DFT results

Crystal & Space group & Method & Result \\
\hline
FeSe$_4$Ta$_2$ & No. 12 & r²SCAN & mean Bader basin volume (Fe) 11.9 Å³; mean Bader basin volume (Ta) 14.3 Å³; mean Bader basin volume (Se) 24.2 Å³ \\
LaY6Se8 & Fm-3m & r2SCAN+rVV10 & mean Bader basin volume (La) 21.8 Å³; mean Bader basin volume (Y) 16.0 Å³; mean Bader basin volume (Se) 32.7 Å³ \\
LiBeAs & P4/nmm & r²SCAN & mean Bader basin volume (Li) 3.7 Å³; mean Bader basin volume (Be) 2.6 Å³; mean Bader basin volume (As) 37.0 Å³ \\
Al$_2$NbTi$_9$ & No. 123 & r²SCAN & mean Bader basin volume (Ti) 14.5 Å³; mean Bader basin volume (Nb) 27.1 Å³; mean Bader basin volume (Al) 22.5 Å³ \\
KO$_8$ & No. 1 & r2SCAN+rVV10 & mean Bader basin volume (K) 19.5 Å³; mean Bader basin volume (O) 13.8 Å³ \\
α-O$_7$V$_2$Zn$_2$ & - & r²SCAN & mean Bader basin volume (Zn) 10.0 Å³; mean Bader basin volume (V) 7.4 Å³; mean Bader basin volume (O) 15.7 Å³ \\
BaSrS2 & P63/mmc & r2SCAN+rVV10 & mean Bader basin volume (Ba) 27.9 Å³; mean Bader basin volume (Sr) 19.1 Å³; mean Bader basin volume (S) 35.6 Å³ \\
Cu$_2$In$_2$IrPtTi$_2$ & No. 115 & r²SCAN & mean Bader basin volume (Ti) 10.1 Å³; mean Bader basin volume (Ir) 23.0 Å³; mean Bader basin volume (Pt) 22.9 Å³; mean Bader basin volume (Cu) 13.8 Å³; mean Bader basin volume (In) 15.7 Å³ \\
KNp$_4$O$_{12}$ & No. 12 & r2SCAN+U & mean Bader basin volume (K) 17.0 Å³; mean Bader basin volume (Np) 15.1 Å³; mean Bader basin volume (O) 16.7 Å³ \\
La$_5$Sn$_3$Zn & No. 193 & r²SCAN & mean Bader basin volume (La) 26.4 Å³; mean Bader basin volume (Zn) 26.2 Å³; mean Bader basin volume (Sn) 42.0 Å³ \\
ordered La$_3$In$_{0.8}$Ga$_{0.2}$ & No. 123 & r²SCAN & mean Bader basin volume (La) 29.7 Å³; mean Bader basin volume (In) 40.6 Å³; mean Bader basin volume (Ga) 35.6 Å³ \\
MnPt$_{14}$Ti & No. 123 & r²SCAN & mean Bader basin volume (Ti) 8.6 Å³; mean Bader basin volume (Mn) 9.4 Å³; mean Bader basin volume (Pt) 16.0 Å³ \\
Cl$_6$In$_2$SnTl$_2$ & No. 12 & r2SCAN+rVV10 & mean Bader basin volume (Tl) 32.4 Å³; mean Bader basin volume (In) 29.5 Å³; mean Bader basin volume (Sn) 22.1 Å³; mean Bader basin volume (Cl) 32.2 Å³ \\
Al$_3$Cu$_2$Hf$_3$Pd & No. 189 & r²SCAN & mean Bader basin volume (Hf) 15.0 Å³; mean Bader basin volume (Pd) 28.4 Å³; mean Bader basin volume (Cu) 22.4 Å³; mean Bader basin volume (Al) 10.1 Å³ \\
Sr3In4 & Immm & r²SCAN & mean Bader basin volume (Sr) 23.0 Å³; mean Bader basin volume (In) 41.4 Å³ \\
Cl$_8$Ga$_2$KTl & No. 148 & r2SCAN+rVV10 & mean Bader basin volume (K) 22.3 Å³; mean Bader basin volume (Tl) 32.6 Å³; mean Bader basin volume (Ga) 10.8 Å³; mean Bader basin volume (Cl) 32.8 Å³ \\
CsAmW2O8 & C2/c & r²SCAN & mean Bader basin volume (Cs) 29.2 Å³; mean Bader basin volume (Am) 17.5 Å³; mean Bader basin volume (W) 9.2 Å³; mean Bader basin volume (O) 13.3 Å³ \\
AuPt$_8$Sr$_3$ & No. 160 & r²SCAN & mean Bader basin volume (Sr) 16.1 Å³; mean Bader basin volume (Pt) 20.0 Å³; mean Bader basin volume (Au) 21.5 Å³ \\
CaMnN$_3$ & No. 63 & r²SCAN & mean Bader basin volume (Ca) 13.1 Å³; mean Bader basin volume (Mn) 9.5 Å³; mean Bader basin volume (N) 13.5 Å³ \\
V2RuIr & Cmcm & r²SCAN & mean Bader basin volume (V) 9.1 Å³; mean Bader basin volume (Ru) 16.6 Å³; mean Bader basin volume (Ir) 19.5 Å³ \\
I$_4$NaPa & No. 12 & r2SCAN+rVV10 & mean Bader basin volume (Na) 9.8 Å³; mean Bader basin volume (Pa) 24.8 Å³; mean Bader basin volume (I) 50.3 Å³ \\
F$_6$Hg$_2$Pa & No. 162 & r²SCAN & mean Bader basin volume (Hg) 27.8 Å³; mean Bader basin volume (Pa) 15.5 Å³; mean Bader basin volume (F) 14.9 Å³ \\
CoAsS & P213 & r²SCAN & mean Bader basin volume (Co) 10.3 Å³; mean Bader basin volume (As) 16.1 Å³; mean Bader basin volume (S) 16.6 Å³ \\
CsScSnF6 & P3 & r²SCAN & mean Bader basin volume (Cs) 36.9 Å³; mean Bader basin volume (Sc) 8.3 Å³; mean Bader basin volume (Sn) 23.7 Å³; mean Bader basin volume (F) 16.7 Å³ \\
F$_6$Hg$_3$Se$_2$Si & No. 164 & r2SCAN+rVV10 & mean Bader basin volume (Hg) 25.6 Å³; mean Bader basin volume (Si) 2.3 Å³; mean Bader basin volume (Se) 25.4 Å³; mean Bader basin volume (F) 13.5 Å³ \\
TlLuBeS3 & Cmcm & r²SCAN & mean Bader basin volume (Tl) 30.6 Å³; mean Bader basin volume (Lu) 13.4 Å³; mean Bader basin volume (Be) 2.2 Å³; mean Bader basin volume (S) 30.6 Å³ \\
Al$_6$AuBa$_2$Si$_4$ & No. 166 & r²SCAN & mean Bader basin volume (Ba) 27.8 Å³; mean Bader basin volume (Au) 38.5 Å³; mean Bader basin volume (Al) 8.9 Å³; mean Bader basin volume (Si) 37.3 Å³ \\
Mg2Pd5Al & Pbam & r²SCAN & mean Bader basin volume (Mg) 5.2 Å³; mean Bader basin volume (Pd) 20.4 Å³; mean Bader basin volume (Al) 6.7 Å³ \\
C$_4$H$_6$O$_6$Zn & No. 14 & r2SCAN+rVV10 & mean Bader basin volume (Zn) 9.0 Å³; mean Bader basin volume (H) 3.0 Å³; mean Bader basin volume (C) 7.2 Å³; mean Bader basin volume (O) 15.4 Å³ \\
Br$_7$Cs$_2$Hg$_2$Rb & No. 139 & r2SCAN+rVV10 & mean Bader basin volume (Cs) 40.0 Å³; mean Bader basin volume (Rb) 30.7 Å³; mean Bader basin volume (Hg) 20.4 Å³; mean Bader basin volume (Br) 38.6 Å³ \\
Cm(OH)2Cl & P21/m & r²SCAN & mean Bader basin volume (Cm) 16.9 Å³; mean Bader basin volume (O) 13.1 Å³; mean Bader basin volume (H) 2.5 Å³; mean Bader basin volume (Cl) 27.0 Å³ \\
AgBPt$_2$ & No. 63 & r²SCAN & mean Bader basin volume (Pt) 17.0 Å³; mean Bader basin volume (Ag) 15.6 Å³; mean Bader basin volume (B) 5.9 Å³ \\